[DD-PBE0 on HSE06 geometries] wurtzite GaN [P63mc], In on Ga's site next to Zn on Ga's site, charge 0, spin 1/2, about Cs symmetry, nucleus: Ga with 4 N at 1.93 to 1.96 Å, 5.04 Å from the atom with the most spin, mean of 2 alike (remark: the isotropic part lacks core polarization): Fermi contact term for ⁶⁹Ga = -17.0 MHz, ⁶⁹Ga anisotropic hyperfine parameter b (A∥ = a + 2b) = 2.41 MHz